{"compound": "Al31 Mn1 O48", "space_group": "No. 1", "method": "r2SCAN", "remark": "the magnetic order is undecided", "net magnetization [μB per atom]": 0.1}
{"compound": "Ni5Si2", "space_group": "P4/mmm", "system": "(112) surface, no spin", "method": "r2SCAN", "E_vac − EF [eV]": 5.0}
{"compound": "Hf2ON2", "space_group": "P1", "system": "interstitial Ag", "method": "the study of a defect (r²SCAN, against HSE06's band edges)", "defect formation energy (DFE) with EF at the center of the band gap, under defect-favoring growth conditions [eV]": 4.64, "formation energy of the interstitial with the Fermi level at midgap, referenced to the pure element [eV]": 4.64}
{"compound": "Ba4 Bi3", "space_group": "No. 220", "method": "r2SCAN", "K0 [GPa]": 26}
{"compound": "antiperovskite Lu3InN", "space_group": "No. 221", "system": "(110) face", "method": "r2SCAN", "E_vac − EF [eV]": 3.0}
{"compound": "ordered Mg0.25Cd0.5Zn0.25Se", "space_group": "No. 82", "system": "Au incorporated on the Mg sublattice", "method": "r²SCAN+rVV10, against HSE06's band edges", "energy of the defect's acceptor level (E_VBM = 0) [eV]": 1.24, "deepest defect level measured from the nearest band edge [eV]": 0.99}
{"compound": "Ga1 Li1 Se4 Zn2", "space_group": "No. 121", "method": "r²SCAN+rVV10", "volume per atom [Å³ per atom]": 23}
{"compound": "thallium(I) hexanitrocobaltate(III) (Tl3Co(NO2)6)", "space_group": "No. 202", "method": "r²SCAN+rVV10", "formation enthalpy [eV atom⁻¹]": -0.6}
{"compound": "As2 Cu1 Sb1", "space_group": "No. 122", "system": "(111) face", "method": "r²SCAN+rVV10", "surface energy [J/m2]": 0.6}
{"compound": "beta-zinc pyrovanadate", "system": "(110) face, on: anion", "method": "r²SCAN+U", "E_ads(H) on an anion [eV]": -0.51}
{"compound": "Ca1 Ge1 N2", "space_group": "No. 122", "system": "(101) face", "method": "r2SCAN", "surface energy [J/m2]": 1.6}
{"compound": "Ge1 Se4 Zn2", "space_group": "No. 82", "method": "HSE06", "volume per atom [Å³ per atom]": 24}